Task: estimate the r2SCAN on r2SCAN+rVV10 geometries result for an O atom (bonded to H and C; donating an H bond to O) of intact adsorbed CF3COOH on amorphous SiO$_{2}$ after drying, with 1.4 free OH/nm² and exposed, strained Si centers (at a coverage of 0.69/nm²) (remark: one small patch, and a learned potential made the glass; the surface is metastable, as it has a lower form; at best metastable, as a reacted form is lower; less sure, as electrons probably drifted into a level that the hole pulls down).
Answer: final-state Bader charge of O, including the core-hole charge -0.73 e and Bader electron gain ΔN of the adsorbate in response to core ionization (overestimates the transferred charge) 0.19

Q: What does r2SCAN on r2SCAN+rVV10 geometries give for a surface O atom (bonded to H and 2 Hf; 0.3 Å below the adsorbate-free surface's top heavy atom) beside intact adsorbed aniline on hydroxylated m-HfO$_{2}$($\bar{1}$11) with terminal and bridging OH coverages of 2.3 and 2.3 nm⁻² (at a coverage of 0.76/nm²)?
A: The net Bader charge of the oxygen atom in the ground state is -1.30 e and the final-state Bader charge of O, including the core-hole charge is -0.89 e.

Q: What does r²SCAN give for Sb on Al's site in α-Al2O3 in R-3c (charge -2)?
A: The O Bader charge (mean of 3 atoms, 2.1 Å from defect centre) is -1.60 e, the Bader effective charge of an individual Al atom at a distance of 2.7 Å from the defect center is 2.46 e, the O Bader charge (mean of 3 atoms, 2.8 Å from defect centre) is -1.65 e, the O Bader charge (mean of 3 atoms, 2.9 Å from defect centre) is -1.70 e, the Al Bader charge (mean of 5 atoms, 3.0 Å from defect centre) is 2.51 e and the Bader effective charge of an individual Al atom at a distance of 3.2 Å from the defect center is 2.52 e.

Task: estimate the r2SCAN on r2SCAN+rVV10 geometries result for an O atom (bonded to H and C, and to W of the surface) of intact adsorbed HCOOH on bare W(110) slab (at a coverage of 0.88/nm²).
Answer: net Bader charge of the oxygen atom in the ground state -1.21 e, final-state Bader charge of O, including the core-hole charge -0.82 e and Bader electron gain ΔN of the adsorbate in response to core ionization (overestimates the transferred charge) 0.54

Q: What does r2SCAN on r2SCAN+rVV10 geometries give for a surface O atom (bonded to Zn and In, and to Si of the adsorbate; 0.9 Å below the adsorbate-free surface's top heavy atom) beside intact adsorbed SiH3(NiPr2) on bare amorphous InGaZnO4 (coverage 0.86 per nm²) (remark: one small patch, and a learned potential made the glass; partly dissociated, with a bond stretched by over 18%; at best metastable, as a reacted form is lower; a bond of the surface opens)?
A: The net Bader charge of the oxygen atom in the ground state is -1.46 e and the final-state Bader charge of O, including the core-hole charge is -0.88 e.

Task: estimate the r²SCAN result for Si on the La site (SiLa) in hexagonal lanthanum oxide (charge -1, atom: O with 1 Si at 1.82 Å and 5 La at 2.59 to 2.97 Å, 1.8 Å from the defect).
Answer: net Bader charge on O in the ground state -1.55 e and change in O Bader charge relative to the perfect crystal -0.11 e

Task: estimate the r2SCAN on r2SCAN+rVV10 geometries result for a surface O atom (bonded to Ru, and to 2 Si of the adsorbate; 1.0 Å above the adsorbate-free surface's top heavy atom) beside reacted trisilylamine (split into H4NSi3 (on O and Ru) and 5 × H (on Ru)) on Ru(0001) with a quarter monolayer of atomic oxygen adsorbed at hcp hollows in a (2×2) arrangement (at a coverage of 0.99/nm²) (remark: other products may be lower).
Answer: net Bader charge of the oxygen atom in the ground state -1.52 e and final-state Bader charge of O, including the core-hole charge -0.95 e

Task: estimate the r²SCAN result for an oxygen–beryllium divacancy (VO–VBe) in wurtzite beryllium oxide in No. 186 (charge 0, atom: O with 3 Be at 1.54 to 1.56 Å, 1.8 Å from the defect).
Answer: net Bader charge on O in the ground state -1.69 e and change in O Bader charge relative to the perfect crystal 0.03 e

Task: estimate the r²SCAN result for a missing Ga atom paired with Sn on the Ga site (VGa–SnGa) in beta-gallium oxide in No. 12 (charge -2, on the Ga site with 4 O at 1.84 to 1.87 Å, atom: O with 3 Ga at 1.89 to 1.94 Å, 2.0 Å from the defect).
Answer: net Bader charge on O in the ground state -1.27 e and change in O Bader charge relative to the perfect crystal 0.04 e

Q: What does r²SCAN give for interstitial H paired with Si on the In site ($\mathrm{H_{i}}$–$\mathrm{Si_{In}}$) in bixbyite indium oxide in No. 206 (charge +2, on the In site with 6 O at 2.13 to 2.23 Å, atom: O with 1 H at 0.98 Å, 3 In at 2.16 to 2.23 Å and 1 O at 2.53 Å, 1.0 Å from the defect)?
A: The net Bader charge on O in the ground state is -1.33 e and the change in O Bader charge relative to the perfect crystal is -0.04 e.

Q: What does r²SCAN give for Pt on Zr's site in monoclinic ZrO2 in P21/c (charge -2, atom: O with 3 Zr at 2.04 to 2.16 Å, 3.1 Å from the defect)?
A: The net Bader charge on O in the ground state is -1.30 e and the change in O Bader charge relative to the perfect crystal is 0.06 e.